r²SCAN+rVV10 predicts that an antiparallel PtSe₂ bilayer at the midpoint of the sliding path from AbC AcB to AbC BaC (sites lettered from the bottom, anions in capitals, doped by two symmetric gates, carriers at 300 K, atoms held fixed) (remark: not checked against measurements) has an electronic free energy relative to AbC AcB stacking with 3×10¹³ holes per cm² of 26.74 meV per unit cell, an electronic free energy relative to AbC AcB stacking with 1×10¹³ holes per cm² of 25.72 meV per unit cell, an electronic free energy relative to AbC AcB stacking with 0.3×10¹³ holes per cm² of 25.29 meV per unit cell, an electronic free energy relative to AbC AcB stacking with no carriers of 25.09 meV per unit cell, an electronic free energy relative to AbC AcB stacking with 0.3×10¹³ electrons per cm² of 25.05 meV per unit cell and an electronic free energy relative to AbC AcB stacking with 1×10¹³ electrons per cm² of 24.93 meV per unit cell.